Computed values

r2SCAN gives SnGeSSe (#160) ((0001)-plane biaxial strain: +4.5%) an E(ε) − E(0) of 21.54 meV/atom and a ⟨σ∥⟩ (tension positive) of 3.230 GPa.

SevenNet-l3i5 (machine-learned potential) predicts that Rh2Co3Ni (#12) (uniaxial [001] strain of -1%) has an E(ε) − E(0) of 0.469 meV/atom and a uniaxial stress (tension positive) of -1.191 GPa.

r2SCAN predicts that Mg3Cd3Se2Te4 (#156) ((0001)-plane biaxial strain: +1%) has an E(ε) − E(0) of 1.437 meV/atom and a ⟨σ∥⟩ (tension positive) of 0.711 GPa.

PET-OMat-S (machine-learned potential) gives MgZn2S3 (#156) ((0001)-plane biaxial strain: -0.5%) an E(ε) − E(0) of 0.430 meV/atom and a ⟨σ∥⟩ (tension positive) of -0.652 GPa.

PBEsol predicts that MgCd2ZnSO3 (Pm) (-0.8% uniaxial strain along [010]) has an E(ε) − E(0) of 0.254 meV/atom and a uniaxial stress (tension positive) of -0.650 GPa.

r2SCAN gives Ga3Al2BAs6 (P3m1) (-0.8% biaxial strain in the (0001) plane) an E(ε) − E(0) of 1.543 meV/atom and a ⟨σ∥⟩ (tension positive) of -1.466 GPa.

PET-MAD-S 1.6 (machine-learned potential) gives GeSi2C2Sn (#156) (+1.8% [1-100]/[11-20] shear strain) an E(ε) − E(0) of 1.082 meV/atom and a τ of 1.287 GPa.

r2SCAN predicts that In2AlBN4 (#82) (uniaxial [110] strain of +2%) has an E(ε) − E(0) of 3.481 meV/atom and a uniaxial stress (tension positive) of 5.061 GPa.

AM05 gives rock-salt ZnO (Fm-3m) (+1% uniaxial strain along [001]) an E(ε) − E(0) of 0.358 meV/atom and a uniaxial stress (tension positive) of 1.150 GPa.

r2SCAN+D3(BJ)-ATM gives In3GaSe2S2 (#160) ((0001)-plane biaxial strain: +2%) an E(ε) − E(0) of 6.474 meV/atom and a ⟨σ∥⟩ (tension positive) of 1.867 GPa.

r2SCAN gives Na2LaBiTeS3 (#6) (uniaxial [001] strain of +0.5%) an E(ε) − E(0) of 0.119 meV/atom and a uniaxial stress (tension positive) of 0.282 GPa.

rVV10 predicts that SbS (P-3m1) (+2.25% shear strain between [11-20] and [0001]) has an E(ε) − E(0) of 0.913 meV/atom and a τ of 0.507 GPa.

r2SCAN gives t-hafnium oxide (uniaxial [110] strain of +2%) an E(ε) − E(0) of 6.248 meV/atom and a uniaxial stress (tension positive) of 9.017 GPa.

vdW-DF3-opt1 gives Cu3Au-type Pd3Sn ((110)-plane biaxial strain: +1%) an E(ε) − E(0) of 2.356 meV/atom and a ⟨σ∥⟩ (tension positive) of 2.526 GPa.

HSE06 predicts that Y3Rh2Ag (P4/mmm) (-0.75% biaxial strain in the (001) plane) has an E(ε) − E(0) of 1.467 meV/atom and a ⟨σ∥⟩ (tension positive) of -1.314 GPa.

CHGNet 0.3.0+D3(BJ) (machine-learned potential) gives HfZr4S3Se7 (#156) (uniaxial [11-20] strain of +3%) an E(ε) − E(0) of 2.466 meV/atom and a uniaxial stress (tension positive) of 1.078 GPa.

r2SCAN gives RbK2ReO4 (I-4) (-1.6% biaxial strain in the (001) plane) an E(ε) − E(0) of 2.327 meV/atom and a ⟨σ∥⟩ (tension positive) of -1.213 GPa.

MACE-MPA-0 (machine-learned potential) predicts that MgHg4STe4 (I-4m2) (+0.75% biaxial strain in the (001) plane) has an E(ε) − E(0) of 0.478 meV/atom and a ⟨σ∥⟩ (tension positive) of 0.293 GPa.

MACE-MPA-0 (machine-learned potential) predicts that LaYPt2 (Amm2) (-0.8% biaxial strain in the (001) plane) has an E(ε) − E(0) of 1.117 meV/atom and a ⟨σ∥⟩ (tension positive) of -0.935 GPa.

r2SCAN predicts that ceria (CeO2) (Fm-3m) (+1.5% uniaxial strain along [001], other dimensions held) has an E(ε) − E(0) of 2.840 meV/atom and a uniaxial stress (tension positive) of 5.300 GPa.

PBEsol predicts that Sr2AsI (#166) (uniaxial [1-100] strain of +1.5%) has an E(ε) − E(0) of 1.163 meV/atom and a uniaxial stress (tension positive) of 0.721 GPa.

r2SCAN predicts that BaHBrCl (#6) ((001)-plane biaxial strain: +0.5%) has an E(ε) − E(0) of 0.193 meV/atom and a ⟨σ∥⟩ (tension positive) of 0.227 GPa.

PET-OMAD-S (machine-learned potential) gives Nb10SnPb (C2/m) (-2.25% uniaxial strain along [100]) an E(ε) − E(0) of 4.358 meV/atom and a uniaxial stress (tension positive) of -3.331 GPa.

PET-OMat-S (machine-learned potential) gives molybdenum diphosphide (MoP2) (#12) ((001)-plane biaxial strain: -3%) an E(ε) − E(0) of 26.17 meV/atom and a ⟨σ∥⟩ (tension positive) of -10.01 GPa.

BEEF-vdW predicts that rhombohedral barium titanate (ε = +2.25% along [11-20], all other strain components zero) has an E(ε) − E(0) of 4.011 meV/atom and a uniaxial stress (tension positive) of 4.424 GPa.

MACE-MPA-0+D3(BJ) (machine-learned potential) gives wolframite-type GaTaO4 (P2/c) (-2.4% biaxial strain in the (001) plane) an E(ε) − E(0) of 14.34 meV/atom and a ⟨σ∥⟩ (tension positive) of -9.204 GPa.

CHGNet 0.3.0 (machine-learned potential) gives ordered CdS0.5Se0.5 (#141) ((001)-plane biaxial strain: -1.5%) an E(ε) − E(0) of 0.778 meV/atom and a ⟨σ∥⟩ (tension positive) of -0.346 GPa.

vdW-DF-cx predicts that Ge2Si (I-4m2) (+3% shear strain between [001] and [110]) has an E(ε) − E(0) of 4.009 meV/atom and a τ of 1.923 GPa.

TM gives rock-salt CdS (Fm-3m) (+3% biaxial strain in the (111) plane, other dimensions held) an E(ε) − E(0) of 18.29 meV/atom and a ⟨σ∥⟩ (tension positive) of 4.951 GPa.

r2SCAN gives Mg2Pd3Sb (#164) (+2.4% equibiaxial strain in (0001), other strain components zero) (remark: doubtful) an E(ε) − E(0) of 14.85 meV/atom.

SevenNet-l3i5 (machine-learned potential) predicts that cassiterite (tin dioxide) ((100)-plane biaxial strain: +2%) has an E(ε) − E(0) of 7.428 meV/atom and a ⟨σ∥⟩ (tension positive) of 4.689 GPa.

vdW-DF3-opt2 gives K2NiF4-type Rb2MgF4 (I4/mmm) (+3% uniaxial strain along [100]) an E(ε) − E(0) of 3.030 meV/atom and a uniaxial stress (tension positive) of 1.967 GPa.